Computed values

Calculations on Al(N(CH3)2)2(hfac) adsorbed on Al/Cu-terminated η2-CuAl(001) (axes b < c < a) (hfac: hexafluoroacetylacetonate) with rev-vdW-DF2 yield a shortest bond from adsorbate Al to surface Cu of 2.92 Å, a shortest bond from adsorbate Al to surface Al of 2.92 Å, a shortest bond from adsorbate N to surface Al of 1.97 Å, a shortest bond from adsorbate O to surface Al of 1.82 Å, a shortest bond from adsorbate C to surface Al of 2.20 Å and a longest Al-N bond length within the adsorbate of 2.06 Å. With rev-vdW-DF2, we obtain for Al(CH3CH(CH2)CH3)(acac) adsorbed on Al/Cu-terminated θ-CuAl2(101) (acac: acetylacetonate) a shortest bond from adsorbate Al to surface Cu of 2.41 Å, a shortest bond from adsorbate Al to surface Al of 2.96 Å, a shortest bond from adsorbate O to surface Al of 1.92 Å, a shortest bond from adsorbate C to surface Al of 2.11 Å, a Al-C bond length within the adsorbate of 1.97 Å and a longest C-C bond length within the adsorbate of 1.54 Å.